HSE06 hybrid DFT predicts that the (11-20) PdNiCu2 surface (#166) (3.9 Å thin film) (remark: doubtful) has an E_vac − EF of 4.43 eV.
r2SCAN meta-GGA predicts that silver-site cobalt (site 1 of 2) in Ag2W2O7 (#2) (sublattice concentration 1/8) has a lattice parameter a of 6.052 Å, a cell length b of 7.008 Å, a c-axis lattice parameter of 7.509 Å, a mean distance between the dopant and its 3 nearest neighbours of 2.005 Å and a relative change in volume per atom of -1.809 %.